DFT results

## C12H8O4 (P-1)
r2SCAN+rVV10 results
elastic modulus c11: 20.1 GPa
elastic modulus c12: 11.9 GPa
elastic modulus c13: 16.2 GPa
elastic modulus c22: 30.8 GPa
elastic modulus c23: 52.5 GPa
elastic modulus c33: 130 GPa